Calculated properties

According to PET-OMat-S (machine-learned potential), KTaO3 in Pm-3m has a shear modulus (Hill average) of 120.9 GPa, a Young's modulus (Hill average) of 297.8 GPa, a highest zone-centre vibration of the computed cell of 890.7 cm⁻¹, a Poisson's ratio (Hill average) of 0.231, a longitudinal speed of sound in a polycrystal of 7.122 km/s and a transverse speed of sound in a polycrystal of 4.212 km/s. In experiments on it, the shear modulus is 124 GPa, the Young's modulus is 316 GPa and the Poisson's ratio is 0.27.